DFT results

We ran DFT-r2SCAN on the (010) surface of CsNa2BO3 (Pmmn) (ending in Na over CsBO3, from the bulk band edges) and found that its ionization energy is 2.28 eV.
When a (021)-oriented CoC4N2H4Cl2 surface (Cmmm) (terminated by 2 H over C2Cl) is calculated with r2SCAN+rVV10, the tensile surface stress averaged over directions is 0.2 N/m.